monoclinic ZrO2 (space group P2_1/c), native Zr interstitial, charge +3, spin 1/2, about C1 symmetry, nucleus: Zr with 7 O at 2.01 to 2.26 Å, 2.96 Å from the atom with the most spin / PBEsol on HSE06 geometries (remark: not checked against measurements) / quadrupolar coupling constant of ⁹¹Zr: -32.4 MHz
HfZrO4 (space group Pc), Si at the Hf position, polar orthorhombic phase, Hf and Zr in alternate (001) planes, charge +1, spin 1/2, about C1 symmetry, nucleus: Zr with 7 O at 2.03 to 2.27 Å, 3.73 Å from the atom with the most spin / DFT-HSE06 / quadrupolar coupling constant of ⁹¹Zr: -28.4 MHz / ηQ: 0.83 / spin-up minus spin-down electron count in the atom's Voronoi cell: -0.001 electrons / atomic d spin population ρd (PAW sphere): -0.001 electrons